Relaxed structures from a DFT study of S on N's site at the threading edge (a-type) dislocation in AlN (P63mc)

They can include metastable forms and reference structures, such as a clean host or a free molecule. Learned potentials proposed many of the starting structures, and made any amorphous part.

The defect in the perfect supercell (Al336N335S, net moment 1 μB), relaxed in r2SCAN:
672
Lattice="17.088 -18.8346 0 20.1949 18.8346 0 0 0 9.9566" pbc="T T T"
Al 16.828 -16.891 0.095
Al 1.553 -1.197 0.095
Al 3.368 1.945 0.096
N 17.058 -17.023 1.942
N 15.521 -14.334 1.886
N 18.642 -14.341 1.883
N 21.762 -14.334 1.886
N 10.868 -11.656 1.883
N 17.085 -11.652 1.885
N 20.199 -11.652 1.885
N 13.973 -11.65 1.884
N 23.311 -11.649 1.883
N 9.318 -8.969 1.883
N 12.424 -8.964 1.883
N 15.533 -8.964 1.883
N 18.642 -8.963 1.884
N 21.751 -8.963 1.883
N 24.86 -8.963 1.883
N 7.768 -6.281 1.883
N 10.874 -6.277 1.883
N 13.981 -6.275 1.883
N 17.088 -6.275 1.883
N 20.196 -6.275 1.883
N 23.303 -6.275 1.883
N 26.41 -6.276 1.883
N 29.515 -6.279 1.883
N 6.217 -3.593 1.885
N 9.324 -3.588 1.884
N 12.43 -3.587 1.883
N 15.536 -3.586 1.883
N 18.642 -3.586 1.882
N 21.748 -3.586 1.882
N 24.855 -3.586 1.883
N 27.96 -3.587 1.883
N 31.065 -3.59 1.884
N 1.553 -0.931 1.943
N 4.667 -0.9 1.883
N 7.775 -0.897 1.885
N 10.88 -0.896 1.883
N 13.985 -0.896 1.883
N 17.09 -0.897 1.882
N 20.195 -0.897 1.882
N 23.3 -0.897 1.882
N 26.405 -0.897 1.883
N 29.51 -0.897 1.883
N 32.615 -0.898 1.885
N 35.722 -0.901 1.884
N 3.137 1.812 1.943
N 6.234 1.798 1.886
N 9.334 1.797 1.883
N 12.435 1.795 1.883
N 15.538 1.794 1.882
N 18.643 1.793 1.882
N 21.747 1.793 1.882
N 24.851 1.793 1.882
N 27.955 1.794 1.883
N 31.056 1.796 1.884
N 34.156 1.797 1.886
N 7.778 4.491 1.884
N 10.882 4.487 1.883
N 13.985 4.484 1.883
N 17.09 4.482 1.882
N 20.195 4.482 1.882
N 23.3 4.482 1.882
N 26.404 4.483 1.883
N 29.508 4.486 1.883
N 32.612 4.49 1.884
N 9.327 7.18 1.883
N 12.431 7.176 1.883
N 15.536 7.172 1.883
N 18.641 7.17 1.883
N 21.747 7.17 1.882
N 24.853 7.171 1.883
N 27.959 7.173 1.883
N 10.877 9.868 1.883
N 13.982 9.864 1.883
N 17.086 9.858 1.883
N 20.194 9.857 1.883
N 23.301 9.858 1.883
N 26.409 9.859 1.883
N 18.637 12.544 1.884
N 21.748 12.544 1.884
N 24.858 12.544 1.884
N 15.532 12.552 1.883
N 17.084 15.24 1.885
N 20.188 15.228 1.886
N 23.308 15.228 1.886
Al 13.968 -15.239 2.476
Al 17.079 -15.205 2.492
Al 20.204 -15.205 2.492
Al 12.421 -12.55 2.474
Al 15.525 -12.537 2.478
Al 18.642 -12.538 2.474
Al 21.758 -12.536 2.478
Al 10.872 -9.863 2.473
Al 13.977 -9.856 2.473
Al 17.087 -9.855 2.474
Al 20.197 -9.855 2.473
Al 23.307 -9.855 2.473
Al 26.412 -9.861 2.473
Al 9.323 -7.176 2.473
Al 12.427 -7.171 2.473
Al 15.535 -7.169 2.473
Al 18.642 -7.169 2.473
Al 21.75 -7.169 2.473
Al 24.857 -7.17 2.473
Al 27.962 -7.174 2.472
Al 4.672 -4.502 2.478
Al 7.774 -4.489 2.473
Al 10.878 -4.484 2.473
Al 13.983 -4.482 2.472
Al 17.089 -4.481 2.472
Al 20.195 -4.481 2.472
Al 23.301 -4.482 2.472
Al 26.407 -4.483 2.472
Al 29.511 -4.486 2.473
Al 3.138 -1.822 2.492
Al 6.228 -1.802 2.473
Al 9.33 -1.796 2.473
Al 12.433 -1.794 2.473
Al 15.537 -1.793 2.472
Al 18.642 -1.793 2.472
Al 21.748 -1.793 2.472
Al 24.852 -1.794 2.472
Al 27.957 -1.795 2.473
Al 31.06 -1.797 2.474
Al 34.161 -1.803 2.474
Al 1.553 0.897 2.483
Al 4.701 0.885 2.492
Al 7.789 0.896 2.478
Al 10.886 0.897 2.473
Al 13.987 0.897 2.473
Al 17.09 0.896 2.472
Al 20.195 0.896 2.472
Al 23.299 0.896 2.472
Al 26.403 0.896 2.473
Al 29.504 0.896 2.474
Al 32.601 0.895 2.478
Al 35.689 0.884 2.493
Al 6.228 3.596 2.475
Al 9.331 3.591 2.473
Al 12.434 3.588 2.473
Al 15.537 3.586 2.472
Al 18.642 3.585 2.472
Al 21.747 3.585 2.472
Al 24.852 3.586 2.472
Al 27.956 3.587 2.473
Al 31.059 3.59 2.474
Al 7.775 6.286 2.473
Al 10.879 6.281 2.473
Al 13.983 6.277 2.472
Al 17.088 6.275 2.472
Al 20.194 6.274 2.472
Al 23.3 6.274 2.472
Al 26.406 6.276 2.472
Al 29.511 6.279 2.473
Al 12.429 8.969 2.472
Al 15.533 8.964 2.473
Al 18.64 8.962 2.473
Al 21.747 8.961 2.473
Al 24.855 8.963 2.473
Al 27.962 8.966 2.473
Al 17.082 11.65 2.473
Al 20.192 11.648 2.473
Al 23.304 11.649 2.473
Al 13.978 11.656 2.473
Al 26.413 11.651 2.473
Al 15.527 14.344 2.474
Al 18.629 14.332 2.478
Al 21.748 14.334 2.475
Al 20.163 17.012 2.493
N 13.975 -15.244 4.375
N 17.082 -15.218 4.374
N 20.202 -15.217 4.375
N 12.424 -12.552 4.373
N 15.529 -12.543 4.376
N 18.642 -12.545 4.374
N 21.755 -12.542 4.376
N 10.873 -9.864 4.372
N 13.979 -9.858 4.372
N 17.088 -9.858 4.373
N 20.196 -9.858 4.373
N 23.305 -9.857 4.372
N 26.411 -9.862 4.372
N 9.323 -7.176 4.372
N 12.428 -7.171 4.372
N 15.535 -7.17 4.372
N 18.642 -7.17 4.372
N 21.749 -7.17 4.372
N 24.856 -7.171 4.372
N 27.961 -7.174 4.372
N 4.668 -4.496 4.376
N 7.772 -4.488 4.373
N 10.878 -4.484 4.372
N 13.983 -4.482 4.372
N 17.089 -4.482 4.372
N 20.195 -4.482 4.372
N 23.301 -4.482 4.372
N 26.407 -4.483 4.372
N 29.512 -4.486 4.372
N 3.129 -1.814 4.374
N 6.222 -1.798 4.374
N 9.327 -1.795 4.373
N 12.432 -1.794 4.372
N 15.537 -1.793 4.372
N 18.642 -1.793 4.371
N 21.748 -1.793 4.372
N 24.853 -1.793 4.372
N 27.958 -1.794 4.372
N 31.062 -1.797 4.373
N 34.167 -1.799 4.374
N 1.554 0.897 4.412
N 4.689 0.889 4.375
N 7.782 0.896 4.376
N 10.883 0.897 4.372
N 13.986 0.897 4.372
N 17.09 0.896 4.372
N 20.195 0.896 4.371
N 23.299 0.896 4.371
N 26.404 0.896 4.372
N 29.507 0.896 4.372
N 32.608 0.895 4.376
N 35.701 0.888 4.375
N 6.22 3.592 4.375
N 9.327 3.589 4.372
N 12.432 3.588 4.372
N 15.537 3.586 4.372
N 18.642 3.586 4.372
N 21.747 3.586 4.372
N 24.853 3.586 4.372
N 27.958 3.587 4.372
N 31.063 3.588 4.373
N 7.772 6.284 4.372
N 10.877 6.28 4.372
N 13.982 6.277 4.372
N 17.088 6.275 4.372
N 20.194 6.275 4.372
N 23.301 6.275 4.372
N 26.407 6.276 4.372
N 29.513 6.278 4.372
N 12.428 8.969 4.372
N 15.533 8.965 4.372
N 18.64 8.964 4.372
N 21.748 8.964 4.372
N 24.855 8.964 4.372
N 27.963 8.966 4.372
N 13.978 11.657 4.372
N 17.083 11.652 4.372
N 20.193 11.652 4.372
N 23.303 11.653 4.373
N 26.413 11.653 4.372
N 15.529 14.346 4.373
N 18.633 14.338 4.376
N 21.748 14.343 4.375
N 20.173 17.02 4.375
Al 17.043 -17.015 4.91
Al 1.553 -0.948 4.91
Al 3.152 1.82 4.91
Al 15.519 -14.331 4.967
Al 18.642 -14.332 4.97
Al 21.765 -14.33 4.967
Al 10.868 -11.656 4.962
Al 13.973 -11.648 4.963
Al 17.085 -11.648 4.964
Al 20.198 -11.648 4.964
Al 23.311 -11.648 4.963
Al 9.319 -8.969 4.962
Al 12.424 -8.963 4.962
Al 15.533 -8.962 4.962
Al 18.642 -8.961 4.962
Al 21.751 -8.962 4.962
Al 24.86 -8.962 4.962
Al 7.77 -6.282 4.962
Al 10.875 -6.277 4.962
Al 13.981 -6.275 4.962
Al 17.088 -6.274 4.962
Al 20.196 -6.274 4.962
Al 23.303 -6.274 4.961
Al 26.409 -6.276 4.961
Al 29.514 -6.279 4.962
Al 6.221 -3.595 4.964
Al 9.326 -3.589 4.962
Al 12.431 -3.587 4.962
Al 15.536 -3.586 4.961
Al 18.642 -3.586 4.961
Al 21.748 -3.586 4.961
Al 24.854 -3.586 4.961
Al 27.959 -3.588 4.962
Al 31.063 -3.591 4.962
Al 4.675 -0.905 4.97
Al 7.778 -0.899 4.964
Al 10.881 -0.897 4.962
Al 13.985 -0.897 4.961
Al 17.09 -0.897 4.961
Al 20.195 -0.897 4.961
Al 23.3 -0.897 4.961
Al 26.405 -0.897 4.962
Al 29.509 -0.898 4.962
Al 32.612 -0.9 4.964
Al 35.714 -0.906 4.971
Al 6.238 1.799 4.967
Al 9.335 1.796 4.963
Al 12.436 1.795 4.962
Al 15.538 1.793 4.961
Al 18.642 1.793 4.961
Al 21.747 1.793 4.961
Al 24.851 1.793 4.961
Al 27.954 1.794 4.962
Al 31.055 1.795 4.963
Al 34.151 1.798 4.967
Al 7.779 4.491 4.961
Al 10.881 4.487 4.962
Al 13.985 4.484 4.961
Al 17.09 4.482 4.961
Al 20.194 4.482 4.961
Al 23.3 4.482 4.961
Al 26.404 4.483 4.961
Al 29.508 4.486 4.962
Al 32.612 4.49 4.962
Al 9.327 7.18 4.962
Al 12.431 7.176 4.962
Al 15.535 7.172 4.961
Al 18.641 7.17 4.961
Al 21.747 7.17 4.962
Al 24.853 7.171 4.962
Al 27.959 7.173 4.962
Al 10.876 9.868 4.962
Al 13.981 9.864 4.962
Al 17.086 9.858 4.962
Al 20.194 9.857 4.962
Al 23.301 9.858 4.962
Al 26.409 9.859 4.962
Al 18.636 12.543 4.963
Al 21.748 12.543 4.962
Al 24.859 12.543 4.963
Al 15.531 12.551 4.962
Al 17.08 15.239 4.964
Al 20.186 15.223 4.967
Al 23.31 15.224 4.967
N 17.049 -17.018 6.803
N 1.553 -0.942 6.804
N 3.146 1.817 6.803
N 15.522 -14.338 6.865
N 18.641 -14.347 6.869
N 21.761 -14.338 6.864
N 10.868 -11.656 6.861
N 13.973 -11.651 6.862
N 17.087 -11.654 6.864
N 20.197 -11.653 6.864
N 23.31 -11.65 6.862
N 9.318 -8.969 6.861
N 12.424 -8.964 6.861
N 15.533 -8.964 6.861
N 18.642 -8.964 6.862
N 21.751 -8.964 6.861
N 24.86 -8.963 6.861
N 7.768 -6.281 6.861
N 10.874 -6.277 6.861
N 13.981 -6.276 6.861
N 17.088 -6.275 6.861
N 20.196 -6.275 6.861
N 23.303 -6.275 6.861
N 26.41 -6.276 6.861
N 29.515 -6.279 6.861
N 6.217 -3.591 6.864
N 9.323 -3.588 6.861
N 12.43 -3.587 6.861
N 15.536 -3.586 6.861
N 18.642 -3.586 6.861
N 21.748 -3.586 6.861
N 24.855 -3.586 6.861
N 27.96 -3.587 6.861
N 31.066 -3.589 6.862
N 4.662 -0.898 6.87
N 7.772 -0.898 6.864
N 10.879 -0.897 6.861
N 13.984 -0.897 6.861
N 17.09 -0.897 6.861
N 20.195 -0.897 6.861
N 23.3 -0.897 6.861
N 26.406 -0.897 6.861
N 29.511 -0.897 6.862
N 32.617 -0.899 6.864
N 35.727 -0.898 6.87
N 6.23 1.8 6.865
N 9.333 1.797 6.862
N 12.435 1.795 6.861
N 15.538 1.794 6.861
N 18.642 1.793 6.861
N 21.747 1.793 6.861
N 24.851 1.793 6.861
N 27.955 1.794 6.861
N 31.057 1.796 6.862
N 34.16 1.799 6.865
N 7.779 4.491 6.86
N 10.882 4.487 6.861
N 13.985 4.484 6.861
N 17.09 4.482 6.861
N 20.195 4.482 6.861
N 23.3 4.482 6.861
N 26.404 4.483 6.861
N 29.508 4.486 6.861
N 32.611 4.49 6.861
N 9.327 7.18 6.861
N 12.431 7.176 6.861
N 15.536 7.172 6.861
N 18.641 7.17 6.861
N 21.747 7.17 6.861
N 24.853 7.171 6.861
N 27.959 7.173 6.861
N 10.877 9.868 6.861
N 13.982 9.864 6.861
N 17.087 9.859 6.861
N 20.194 9.858 6.861
N 23.301 9.858 6.861
N 26.408 9.86 6.861
N 18.638 12.545 6.862
N 21.748 12.543 6.86
N 24.858 12.545 6.862
N 15.533 12.553 6.861
N 17.084 15.243 6.864
N 20.191 15.23 6.865
N 23.305 15.231 6.864
Al 1.554 0.897 7.06
Al 17.076 -15.233 7.441
Al 20.207 -15.233 7.441
Al 15.527 -12.54 7.45
Al 21.757 -12.54 7.45
Al 4.669 -4.499 7.45
Al 3.112 -1.811 7.441
Al 4.678 0.901 7.441
Al 7.785 0.897 7.45
Al 32.605 0.896 7.45
Al 35.712 0.901 7.442
Al 18.632 14.335 7.45
Al 20.189 17.023 7.441
Al 13.966 -15.238 7.45
Al 12.42 -12.55 7.451
Al 18.642 -12.544 7.455
Al 10.872 -9.863 7.451
Al 13.977 -9.856 7.451
Al 17.087 -9.857 7.451
Al 20.196 -9.856 7.451
Al 23.307 -9.856 7.451
Al 26.412 -9.861 7.451
Al 9.322 -7.176 7.451
Al 12.427 -7.171 7.451
Al 15.535 -7.17 7.451
Al 18.642 -7.169 7.451
Al 21.749 -7.169 7.451
Al 24.857 -7.17 7.451
Al 27.962 -7.174 7.451
Al 7.773 -4.489 7.451
Al 10.878 -4.484 7.451
Al 13.983 -4.482 7.451
Al 17.089 -4.482 7.45
Al 20.195 -4.481 7.451
Al 23.301 -4.482 7.45
Al 26.407 -4.483 7.451
Al 29.512 -4.486 7.451
Al 6.223 -1.799 7.455
Al 9.329 -1.796 7.451
Al 12.433 -1.794 7.451
Al 15.537 -1.793 7.45
Al 18.642 -1.793 7.45
Al 21.748 -1.793 7.45
Al 24.853 -1.793 7.451
Al 27.957 -1.795 7.451
Al 31.061 -1.797 7.452
Al 34.166 -1.8 7.455
Al 10.885 0.897 7.451
Al 13.987 0.897 7.45
Al 17.09 0.896 7.45
Al 20.195 0.896 7.45
Al 23.299 0.896 7.45
Al 26.403 0.896 7.451
Al 29.505 0.896 7.451
Al 6.23 3.597 7.45
Al 9.331 3.591 7.451
Al 12.434 3.588 7.45
Al 15.537 3.586 7.45
Al 18.642 3.585 7.45
Al 21.747 3.585 7.45
Al 24.852 3.586 7.45
Al 27.956 3.587 7.451
Al 31.059 3.59 7.451
Al 7.775 6.286 7.451
Al 10.879 6.281 7.451
Al 13.983 6.277 7.45
Al 17.088 6.275 7.45
Al 20.194 6.274 7.45
Al 23.3 6.274 7.45
Al 26.406 6.276 7.45
Al 29.511 6.279 7.451
Al 12.429 8.969 7.45
Al 15.533 8.964 7.45
Al 18.64 8.962 7.45
Al 21.748 8.962 7.45
Al 24.855 8.963 7.451
Al 27.962 8.966 7.451
Al 20.192 11.648 7.451
Al 23.303 11.649 7.451
Al 13.978 11.657 7.451
Al 17.082 11.65 7.451
Al 26.413 11.651 7.451
Al 15.528 14.345 7.452
Al 21.748 14.332 7.45
N 20.227 -15.194 9.35
N 15.523 -12.527 9.35
N 21.761 -12.527 9.35
N 13.977 -9.853 9.35
N 23.307 -9.852 9.35
N 12.428 -7.17 9.35
N 24.857 -7.169 9.35
N 4.679 -4.509 9.35
N 13.983 -4.482 9.35
N 17.089 -4.481 9.35
N 20.195 -4.481 9.35
N 23.301 -4.481 9.35
N 26.407 -4.483 9.35
N 3.136 -1.848 9.35
N 15.538 -1.793 9.35
N 18.642 -1.793 9.35
N 21.747 -1.793 9.35
N 24.852 -1.793 9.35
S 1.554 0.898 9.319
N 7.799 0.894 9.349
N 10.888 0.896 9.35
N 13.988 0.896 9.35
N 17.09 0.896 9.35
N 20.195 0.896 9.35
N 23.299 0.896 9.35
N 26.402 0.896 9.35
N 29.501 0.895 9.35
N 32.591 0.893 9.35
N 15.537 3.586 9.35
N 18.642 3.586 9.35
N 21.747 3.585 9.35
N 24.852 3.586 9.35
N 13.982 6.277 9.35
N 17.088 6.275 9.35
N 20.194 6.274 9.35
N 23.301 6.275 9.35
N 12.428 8.969 9.35
N 15.532 8.964 9.35
N 27.963 8.965 9.35
N 17.079 11.648 9.35
N 26.416 11.649 9.35
N 18.622 14.324 9.35
N 13.962 -15.236 9.352
N 17.056 -15.194 9.351
N 12.421 -12.548 9.351
N 18.642 -12.542 9.354
N 10.873 -9.862 9.35
N 17.087 -9.855 9.351
N 20.197 -9.855 9.351
N 26.412 -9.861 9.35
N 9.324 -7.176 9.35
N 15.535 -7.169 9.35
N 18.642 -7.169 9.35
N 21.749 -7.168 9.35
N 27.961 -7.174 9.35
N 7.775 -4.489 9.351
N 10.878 -4.484 9.35
N 29.511 -4.486 9.35
N 6.226 -1.8 9.354
N 9.33 -1.796 9.351
N 12.433 -1.794 9.35
N 27.956 -1.795 9.35
N 31.059 -1.798 9.351
N 34.164 -1.801 9.354
N 4.722 0.899 9.35
N 35.668 0.899 9.351
N 6.233 3.599 9.352
N 9.332 3.59 9.351
N 12.434 3.587 9.35
N 27.956 3.587 9.35
N 31.058 3.589 9.351
N 7.775 6.287 9.351
N 10.878 6.28 9.35
N 26.407 6.276 9.35
N 29.512 6.279 9.35
N 18.639 8.962 9.35
N 21.748 8.962 9.35
N 24.856 8.963 9.35
N 20.191 11.648 9.351
N 23.305 11.648 9.351
N 13.977 11.656 9.35
N 15.526 14.344 9.351
N 21.748 14.328 9.352
N 20.165 16.987 9.35
Al 15.496 -14.302 9.942
Al 18.642 -14.329 9.94
Al 21.788 -14.302 9.942
Al 10.866 -11.654 9.94
Al 13.967 -11.64 9.941
Al 17.085 -11.643 9.941
Al 20.198 -11.643 9.941
Al 23.316 -11.639 9.941
Al 9.319 -8.969 9.94
Al 12.423 -8.961 9.94
Al 15.532 -8.96 9.94
Al 18.642 -8.96 9.94
Al 21.752 -8.959 9.94
Al 24.861 -8.96 9.94
Al 7.771 -6.284 9.94
Al 10.875 -6.277 9.94
Al 13.981 -6.274 9.94
Al 17.089 -6.273 9.94
Al 20.196 -6.273 9.94
Al 23.303 -6.274 9.94
Al 26.409 -6.275 9.94
Al 29.514 -6.279 9.94
Al 6.225 -3.597 9.941
Al 9.327 -3.59 9.94
Al 12.431 -3.587 9.94
Al 15.537 -3.586 9.939
Al 18.642 -3.585 9.939
Al 21.748 -3.585 9.939
Al 24.854 -3.586 9.94
Al 27.959 -3.588 9.94
Al 31.062 -3.591 9.941
Al 4.678 -0.906 9.94
Al 7.782 -0.901 9.941
Al 10.883 -0.898 9.94
Al 13.986 -0.897 9.94
Al 17.09 -0.896 9.939
Al 20.195 -0.896 9.939
Al 23.3 -0.897 9.939
Al 26.404 -0.897 9.94
Al 29.506 -0.899 9.94
Al 32.607 -0.902 9.941
Al 35.712 -0.907 9.941
Al 6.275 1.804 9.942
Al 9.345 1.797 9.941
Al 12.438 1.795 9.94
Al 15.539 1.793 9.94
Al 18.643 1.793 9.939
Al 21.747 1.793 9.939
Al 24.85 1.793 9.94
Al 27.951 1.794 9.94
Al 31.044 1.796 9.941
Al 34.115 1.803 9.942
Al 7.788 4.497 9.941
Al 10.885 4.488 9.94
Al 13.986 4.484 9.94
Al 17.09 4.482 9.94
Al 20.194 4.481 9.94
Al 23.299 4.481 9.94
Al 26.403 4.483 9.94
Al 29.505 4.486 9.94
Al 32.602 4.496 9.941
Al 9.329 7.182 9.94
Al 12.432 7.176 9.94
Al 15.535 7.171 9.94
Al 18.641 7.169 9.94
Al 21.747 7.169 9.94
Al 24.854 7.17 9.94
Al 27.959 7.173 9.94
Al 10.877 9.868 9.94
Al 13.981 9.863 9.94
Al 17.085 9.856 9.94
Al 20.192 9.854 9.94
Al 23.302 9.854 9.94
Al 26.41 9.857 9.94
Al 15.529 12.549 9.94
Al 18.631 12.534 9.941
Al 21.748 12.532 9.941
Al 24.864 12.534 9.941
Al 17.076 15.236 9.941
Al 20.172 15.189 9.942
Al 23.323 15.19 9.942
